Compound & Space group & Case & Functional & Result \\
\hline
orthorhombic Y$_{2}$AuSi & Amm2, #38 & 197Au Mössbauer spectrum & r2SCAN & electric quadrupole splitting at the gold nucleus 1.55 mm/s; V$_{zz}$(Au) 13.3 ×10²¹ V/m²; (V$_{xx}$ − V$_{yy}$)/V$_{zz}$ at the Au site 0.78 \\
monoclinic BaYAuSe$_{3}$ & P2$_{1}$/m, #11 & 197Au Mössbauer spectrum & r2SCAN+rVV10 & electric quadrupole splitting at the gold nucleus 1.21 mm/s; V$_{zz}$(Au) 11.3 ×10²¹ V/m²; (V$_{xx}$ − V$_{yy}$)/V$_{zz}$ at the Au site 0.12 \\
tetragonal La$_{8}$Rh$_{5}$Ir & I$\bar{4}$, #82 & 193Ir Mössbauer spectrum & r2SCAN & electric quadrupole splitting at the iridium nucleus -4.61 mm/s; V$_{zz}$(Ir) -29.9 ×10²¹ V/m²; (V$_{xx}$ − V$_{yy}$)/V$_{zz}$ at the Ir site 0.00 \\
orthorhombic La$_{2}$RhIrGa$_{4}$ & Amm2, #38 & 193Ir Mössbauer spectrum & r2SCAN & electric quadrupole splitting at the iridium nucleus 4.08 mm/s; V$_{zz}$(Ir) 25.6 ×10²¹ V/m²; (V$_{xx}$ − V$_{yy}$)/V$_{zz}$ at the Ir site 0.44 \\
monoclinic Pb$_{2}$AuNpO$_{8}$ & C2/m, #12 & 197Au Mössbauer spectrum & r2SCAN & electric quadrupole splitting at the gold nucleus -0.74 mm/s; V$_{zz}$(Au) -6.68 ×10²¹ V/m²; (V$_{xx}$ − V$_{yy}$)/V$_{zz}$ at the Au site 0.49 \\
hexagonal Ti$_{3}$Ir$_{2}$In$_{3}$ & P$\bar{6}$2m, #189 & 193Ir Mössbauer spectrum & r2SCAN & electric quadrupole splitting at the iridium nucleus 1.70 mm/s; V$_{zz}$(Ir) 11.0 ×10²¹ V/m²; (V$_{xx}$ − V$_{yy}$)/V$_{zz}$ at the Ir site 0.00 \\
orthorhombic NbRuAu & Cmcm, #63 & 197Au Mössbauer spectrum & r2SCAN & electric quadrupole splitting at the gold nucleus -0.38 mm/s; V$_{zz}$(Au) -3.13 ×10²¹ V/m²; (V$_{xx}$ − V$_{yy}$)/V$_{zz}$ at the Au site 0.93 \\
Ca4AuSn3 & Pmm2 & 197Au Mössbauer spectrum & r2SCAN & electric quadrupole splitting at the gold nucleus 1.62 mm/s; V$_{zz}$(Au) 14.9 ×10²¹ V/m²; (V$_{xx}$ − V$_{yy}$)/V$_{zz}$ at the Au site 0.38 \\
monoclinic TiPd$_{2}$CuAu & P2$_{1}$/m, #11 & 197Au Mössbauer spectrum & r2SCAN & electric quadrupole splitting at the gold nucleus 0.72 mm/s; V$_{zz}$(Au) 6.32 ×10²¹ V/m²; (V$_{xx}$ − V$_{yy}$)/V$_{zz}$ at the Au site 0.69 \\
orthorhombic CaAuCd & Pnma, #62 & 197Au Mössbauer spectrum & r2SCAN & electric quadrupole splitting at the gold nucleus 2.35 mm/s; V$_{zz}$(Au) 19.5 ×10²¹ V/m²; (V$_{xx}$ − V$_{yy}$)/V$_{zz}$ at the Au site 0.95 \\
hexagonal Cr$_{4}$AuGaC$_{2}$ & P$\bar{6}$m2, #187 & 197Au Mössbauer spectrum & r2SCAN & electric quadrupole splitting at the gold nucleus -2.00 mm/s; V$_{zz}$(Au) -18.9 ×10²¹ V/m²; (V$_{xx}$ − V$_{yy}$)/V$_{zz}$ at the Au site 0.00 \\
monoclinic Na$_{2}$AcIrO$_{6}$ & P2$_{1}$/c, #14 & 193Ir Mössbauer spectrum & r2SCAN & electric quadrupole splitting at the iridium nucleus 2.21 mm/s; V$_{zz}$(Ir) 13.1 ×10²¹ V/m²; (V$_{xx}$ − V$_{yy}$)/V$_{zz}$ at the Ir site 0.78 \\
tetragonal Sc$_{2}$IrGa & P4/mmm, #123 & 193Ir Mössbauer spectrum & r2SCAN & electric quadrupole splitting at the iridium nucleus 0.71 mm/s; V$_{zz}$(Ir) 4.59 ×10²¹ V/m²; (V$_{xx}$ − V$_{yy}$)/V$_{zz}$ at the Ir site 0.00 \\
Mn5AuCl12 & C2/m & 197Au Mössbauer spectrum & r2SCAN+rVV10 & electric quadrupole splitting at the gold nucleus 1.86 mm/s; V$_{zz}$(Au) 17.5 ×10²¹ V/m²; (V$_{xx}$ − V$_{yy}$)/V$_{zz}$ at the Au site 0.02 \\
tetragonal CeAuN & P4/nmm, #129 & 197Au Mössbauer spectrum & r2SCAN & electric quadrupole splitting at the gold nucleus 1.40 mm/s; V$_{zz}$(Au) 13.2 ×10²¹ V/m²; (V$_{xx}$ − V$_{yy}$)/V$_{zz}$ at the Au site 0.00 \\
Ca3IrIn3Sn2 & P-62m & 193Ir Mössbauer spectrum & r2SCAN & electric quadrupole splitting at the iridium nucleus 0.37 mm/s; V$_{zz}$(Ir) 2.39 ×10²¹ V/m²; (V$_{xx}$ − V$_{yy}$)/V$_{zz}$ at the Ir site 0.00 \\
rhombohedral La$_{6}$Ru$_{2}$IrAu & R3, #146 & 197Au Mössbauer spectrum & r2SCAN & electric quadrupole splitting at the gold nucleus -1.31 mm/s; V$_{zz}$(Au) -12.4 ×10²¹ V/m²; (V$_{xx}$ − V$_{yy}$)/V$_{zz}$ at the Au site 0.00 \\
tetragonal MgHfAuIn & P4mm, #99 & 197Au Mössbauer spectrum & r2SCAN & electric quadrupole splitting at the gold nucleus 0.14 mm/s; V$_{zz}$(Au) 1.34 ×10²¹ V/m²; (V$_{xx}$ − V$_{yy}$)/V$_{zz}$ at the Au site 0.00 \\
orthorhombic SrIrB & Cmce, #64 & 193Ir Mössbauer spectrum & r2SCAN & electric quadrupole splitting at the iridium nucleus -8.73 mm/s; V$_{zz}$(Ir) -56.2 ×10²¹ V/m²; (V$_{xx}$ − V$_{yy}$)/V$_{zz}$ at the Ir site 0.21 \\
tetragonal TiIrCuZn & I$\bar{4}$m2, #119 & 193Ir Mössbauer spectrum & r2SCAN & electric quadrupole splitting at the iridium nucleus -2.40 mm/s; V$_{zz}$(Ir) -15.6 ×10²¹ V/m²; (V$_{xx}$ − V$_{yy}$)/V$_{zz}$ at the Ir site 0.00 \\
K3IrO5 & P3121 & 193Ir Mössbauer spectrum & r2SCAN & electric quadrupole splitting at the iridium nucleus -10.95 mm/s; V$_{zz}$(Ir) -71.0 ×10²¹ V/m²; (V$_{xx}$ − V$_{yy}$)/V$_{zz}$ at the Ir site 0.06 \\
tetragonal Cd$_{2}$AuGaTe$_{4}$ & I$\bar{4}$2m, #121 & 197Au Mössbauer spectrum & r2SCAN+rVV10 & electric quadrupole splitting at the gold nucleus 0.62 mm/s; V$_{zz}$(Au) 5.81 ×10²¹ V/m²; (V$_{xx}$ − V$_{yy}$)/V$_{zz}$ at the Au site 0.00 \\
trigonal RhIr$_{2}$ & P$\bar{3}$m1, #164 & 193Ir Mössbauer spectrum & r2SCAN & electric quadrupole splitting at the iridium nucleus 0.28 mm/s; V$_{zz}$(Ir) 1.79 ×10²¹ V/m²; (V$_{xx}$ − V$_{yy}$)/V$_{zz}$ at the Ir site 0.00 \\
tetragonal CaAuGa$_{5}$ & P4/mmm, #123 & 197Au Mössbauer spectrum & r2SCAN & electric quadrupole splitting at the gold nucleus 0.27 mm/s; V$_{zz}$(Au) 2.51 ×10²¹ V/m²; (V$_{xx}$ − V$_{yy}$)/V$_{zz}$ at the Au site 0.00 \\
tetragonal Mg$_{2}$AuGe & P4/mmm, #123 & 197Au Mössbauer spectrum & r2SCAN & electric quadrupole splitting at the gold nucleus 0.07 mm/s \\
tetragonal CaIr$_{4}$P$_{3}$ & P4/mmm, #123 & 193Ir Mössbauer spectrum & r2SCAN & electric quadrupole splitting at the iridium nucleus 0.80 mm/s; V$_{zz}$(Ir) 4.67 ×10²¹ V/m²; (V$_{xx}$ − V$_{yy}$)/V$_{zz}$ at the Ir site 0.84 \\
tetragonal La$_{2}$IrAuC & P4/mmm, #123 & 193Ir Mössbauer spectrum & r2SCAN & electric quadrupole splitting at the iridium nucleus -11.34 mm/s; V$_{zz}$(Ir) -73.5 ×10²¹ V/m²; (V$_{xx}$ − V$_{yy}$)/V$_{zz}$ at the Ir site 0.00 \\
orthorhombic Pd$_{3}$Cu$_{3}$Au$_{2}$ & Pmmm, #47 & 197Au Mössbauer spectrum & r2SCAN & electric quadrupole splitting at the gold nucleus 0.85 mm/s; V$_{zz}$(Au) 7.28 ×10²¹ V/m²; (V$_{xx}$ − V$_{yy}$)/V$_{zz}$ at the Au site 0.81 \\
HfIrPd2 & P4/mmm & 193Ir Mössbauer spectrum & r2SCAN & electric quadrupole splitting at the iridium nucleus -1.58 mm/s; V$_{zz}$(Ir) -10.3 ×10²¹ V/m²; (V$_{xx}$ − V$_{yy}$)/V$_{zz}$ at the Ir site 0.00 \\
hexagonal EuAuAs & P6$_{3}$/mmc, #194 & 197Au Mössbauer spectrum & r2SCAN & electric quadrupole splitting at the gold nucleus 4.15 mm/s; V$_{zz}$(Au) 39.1 ×10²¹ V/m²; (V$_{xx}$ − V$_{yy}$)/V$_{zz}$ at the Au site 0.00 \\
monoclinic Sc$_{6}$AuGa$_{3}$ & P2$_{1}$/m, #11 & 197Au Mössbauer spectrum & r2SCAN & electric quadrupole splitting at the gold nucleus -3.08 mm/s; V$_{zz}$(Au) -26.0 ×10²¹ V/m²; (V$_{xx}$ − V$_{yy}$)/V$_{zz}$ at the Au site 0.85 \\
monoclinic Ir$_{2}$ZnIn$_{2}$ & C2/c, #15 & 193Ir Mössbauer spectrum & r2SCAN & electric quadrupole splitting at the iridium nucleus -5.03 mm/s; V$_{zz}$(Ir) -32.6 ×10²¹ V/m²; (V$_{xx}$ − V$_{yy}$)/V$_{zz}$ at the Ir site 0.09 \\